DFT results

a σ-Ni2P2O7(010) slab (4.9 Å film) was studied in CHGNet 0.3.0 (machine-learned potential) (remark: not the ground state), where its surface energy γ equals 0.39 J/m². Within DFT-LDA, a Co2AlSi(110) slab in No. 123 (11.4 Å film) (remark: doubtful: it includes the strain energy of another functional's geometry) is found to have a surface energy γ of 2.22 J/m².